We ran DFT-r2SCAN on β-Ga2O3:Se (C2/m) with [Se] = 1.6×10²¹ cm⁻³ (4.17% of the Ga sites) (periodic neutral impurity centers of C_1h symmetry, 4 O in the first coordination shell, pristine r2SCAN lattice vectors, non-SOC calculation) (remark: not checked against measurements; another form is close in energy, and other methods may prefer it) and found that its mean energy of the minority-spin Se p level in the conduction band (above the valence band edge) is 5.03 eV, its bottom of the minority-spin Se p level in the conduction band (above the valence band edge) is 4.57 eV, its top of the minority-spin Se p level in the conduction band (above the valence band edge) is 5.48 eV, its filling of the minority-spin Se p level in the conduction band is 0.0 % and its share on Se of the minority-spin Se p level in the conduction band is 39 %.